First-principles data

formula  space group  system  method  result
Ba2LaTaO6  No. 12  P = 10 GPa  DFT (PBEsol)  lowest ω_opt(Γ) (< 0 if imaginary) 78.75 1/cm
Ag2TlBSe4  I-4  -  DFT-LDA  lowest ω_opt(Γ) (< 0 if imaginary) 21.67 1/cm
LuTaO4  No. 13  -  r2SCAN meta-GGA  lowest ω_opt(Γ) (< 0 if imaginary) 93.22 1/cm
KNaTeBr6  No. 149  [11-20] axis strained by +1%, remaining dimensions unchanged  r2SCAN meta-GGA  lowest ω_opt(Γ) (< 0 if imaginary) 11.77 1/cm; mean high-frequency relative permittivity 3.320; long-wavelength index of refraction (isotropic average) 1.822
Nb2TaMo  No. 12  -  HSE06 hybrid DFT  lowest ω_opt(Γ) (< 0 if imaginary) 124.2 1/cm
CsNa4CuO2Se  No. 123  -  HSE12  lowest ω_opt(Γ) (< 0 if imaginary) 43.94 1/cm
CdAl2S4  R-3m  -  MACE-MPA-0+D3(BJ) (machine-learned potential)  lowest ω_opt(Γ) (< 0 if imaginary) 53.45 1/cm
Cu2In  No. 63  P = 4 GPa  r2SCAN meta-GGA  lowest ω_opt(Γ) (< 0 if imaginary) 91.04 1/cm
ZrCu2Ga  No. 225  under uniaxial strain of -2.25% in the [111] direction  r2SCAN meta-GGA  lowest ω_opt(Γ) (< 0 if imaginary) 136.4 1/cm
NbMo4  No. 166  keeping the VMo4 lattice  PET-OMat-S (machine-learned potential)  lowest ω_opt(Γ) (< 0 if imaginary) 216.5 1/cm
ordered Mg0.2Zn0.8Te0.4Se0.6  No. 8  -  PET-OMAD-S (machine-learned potential)  lowest ω_opt(Γ) (< 0 if imaginary) 42.02 1/cm
ordered Hf0.5Ti0.5SeTe  No. 6  +1.5% (100) biaxial strain, out-of-plane dimension fixed  rVV10  lowest ω_opt(Γ) (< 0 if imaginary) 55.68 1/cm
Zr2GeC  No. 160  -  MACE-MPA-0 (machine-learned potential)  lowest ω_opt(Γ) (< 0 if imaginary) 95.48 1/cm
Cr3Si  No. 225  under uniaxial strain of -1.6% in the [001] direction  SevenNet-0 (machine-learned potential)  lowest ω_opt(Γ) (< 0 if imaginary) 60.41 1/cm
YAgSe2  No. 156  -  DFT (PBEsol)  lowest ω_opt(Γ) (< 0 if imaginary) 63.46 1/cm; mean high-frequency relative permittivity 8.639; average lattice thermal conductivity at 300 K 1.079 W/mK; in-plane (⊥ c) lattice thermal conductivity at 300 K 1.256 W/mK; κph ∥ c at 300 K 0.726 W/mK; mean κ_lat of the monoisotopic crystal at T = 300 K 1.081 W/mK
ZrRuFePb  No. 216  -  r2SCAN meta-GGA  lowest ω_opt(Γ) (< 0 if imaginary) 163.1 1/cm
MgSe  R3m  -0.8% uniaxial strain along [1-100]  DFT (PBEsol)  lowest ω_opt(Γ) (< 0 if imaginary) 46.64 1/cm; average lattice thermal conductivity at 300 K 13.13 W/mK; in-plane (⊥ c) lattice thermal conductivity at 300 K 13.53 W/mK; κph ∥ c at 300 K 12.33 W/mK; mean κ_lat of the monoisotopic crystal at T = 300 K 13.96 W/mK
Na3Au2I  P4/mmm  -  DFT (PBEsol)  lowest ω_opt(Γ) (< 0 if imaginary) 29.33 1/cm
CeFe2Si2  I4/mmm  -  r2SCAN meta-GGA  lowest ω_opt(Γ) (< 0 if imaginary) 126.4 1/cm
half-Heusler LuPdBi  -  -  r2SCAN meta-GGA  lowest ω_opt(Γ) (< 0 if imaginary) 114.7 1/cm
LaOsSi3  No. 107  -  optPBE-vdW  lowest ω_opt(Γ) (< 0 if imaginary) 113.0 1/cm
Y3AlN  Pm-3m  -  DFT-LDA  lowest ω_opt(Γ) (< 0 if imaginary) 141.1 1/cm
BaMgS2O8  R-3  +1.2% biaxial strain in the (10-10) plane  r2SCAN meta-GGA  lowest ω_opt(Γ) (< 0 if imaginary) 89.84 1/cm; mean high-frequency relative permittivity 2.614; long-wavelength index of refraction (isotropic average) 1.617
Mg5ZnO6  No. 10  -  DFT (PBEsol)  lowest ω_opt(Γ) (< 0 if imaginary) 141.9 1/cm; average lattice thermal conductivity at 300 K 15.59 W/mK; mean κ_lat of the monoisotopic crystal at T = 300 K 16.32 W/mK